{"formula": "amorphous Si3N4 with 4.3 NH2 and 4.3 NH per nm²", "case": "dicarbonyl(methylcyclopentadienyl)(nitrosyl)molybdenum adsorbed, 1.16 nm² cell, gas at 10 Pa", "xc": "transition-state theory on optB88-vdW//r²SCAN+rVV10", "remark": "not checked against measurements; one patch of a glass that a learned potential made; the slab has a lower form", "log10 of the equilibrium fractional coverage by the intact molecule, ignoring reactions (250 °C)": -5.4}
{"formula": "non-crystalline SiO2 with 4.1 surface OH groups per square nanometer", "case": "bis(ethylcyclopentadienyl)ruthenium adsorbed on a full inhibitor layer of dichlorodimethylsilane (bound by SiMe2Cl2 + H* → SiC2H6Cl* + HCl; 2.8 per nm²), less one molecule per cell,, 10 Pa gas pressure, 1.45 nm² cell", "xc": "transition-state theory on rev-vdW-DF2//r²SCAN+rVV10", "remark": "not checked against measurements; one patch of a glass that a learned potential made; the slab has a lower form; with estimated vibrations", "log10 of the equilibrium fractional coverage by the intact molecule, ignoring reactions (250 °C)": -8.0}
{"formula": "clean (0001) facet of Ru", "case": "tricarbonyl(trimethylenemethane)ruthenium adsorbed on a full inhibitor layer of 1,3-dimethylimidazol-2-ylidene (bound by IMe → C5H7N2* + ½ H2; 3.8 per nm²), 10 Pa gas pressure, 1.57 nm² cell", "xc": "transition-state theory on r²SCAN+rVV10", "remark": "not checked against measurements; with estimated vibrations", "log10 of the equilibrium fractional coverage by the intact molecule, ignoring reactions (250 °C)": -9.2}